{"formula": "H/Si(110) (H-capped everywhere but the reacting site)", "case": "band of the Si-H stretch of SiH bonded to three Si (2 modes per cell) at the reacting site before the step SiH3Cl(g) → SiH3* + Cl* (at two bonded surface atoms (bare Si and bare Si)), supercell cross-section 1.3 nm²", "xc": "r²SCAN+rVV10", "intensity-weighted ⟨ν̃_harm⟩ [cm-1]": 2145, "Morse-corrected vibrational frequency [cm-1]": 2064, "harmonic freq. (deuterated, H → D) [cm-1]": 1542}
{"formula": "low quartz (silicon dioxide)", "case": "carbon–germanium defect pair (CO–GeSi), charge -1, C1 symmetry, local vibrational mode: the only one, an asymmetric Si-C-Ge stretch, in a phonon gap", "xc": "HSE06 at r²SCAN's lattice", "remark": "its lab check passed, but had no case like this", "harmonic vibrational frequency [cm-1]": 1043}